DFT results

r²SCAN gives MoLiRbO4 in No. 9 (remark: signs depend on the cell's orientation) a piezoelectric strain tensor component d11 of -10.0 pC/N, a piezoelectric strain tensor component d12 of 6.6 pC/N, a piezoelectric strain tensor component d13 of 0.1 pC/N, a piezoelectric strain tensor component d15 of -5.7 pC/N, a piezoelectric strain tensor component d24 of -13.8 pC/N and a piezoelectric strain tensor component d26 of 8.0 pC/N. r²SCAN gives InCo2Nb2Sb in No. 122 (remark: signs depend on the cell's orientation) a piezoelectric strain tensor component d14 of 22.3 pC/N and a piezoelectric strain tensor component d36 of 22.0 pC/N. r²SCAN predicts that Ba3Sn2 in P43212 (remark: signs depend on the cell's orientation) has a piezoelectric strain tensor component d14 of -8.5 pC/N. r²SCAN gives Zn2Si2As3P in No. 5 (remark: signs depend on the cell's orientation) a piezoelectric strain tensor component d14 of 1.7 pC/N, a piezoelectric strain tensor component d16 of -1.4 pC/N, a piezoelectric strain tensor component d21 of -0.2 pC/N, a piezoelectric strain tensor component d22 of -0.2 pC/N, a piezoelectric strain tensor component d23 of 0.1 pC/N and a piezoelectric strain tensor component d25 of 0.8 pC/N.